Calculations on bismuth at the Σ7 (321)[-111] symmetric tilt grain boundary in fcc copper (Cu substitutional site, 0.7 Å off the boundary plane, 1 solute/0.96 nm²) with r²SCAN (remark: this method missed its lab check) yield a segregation energy relative to a substitutional site in bulk Cu (negative = favorable segregation) of -0.69 eV.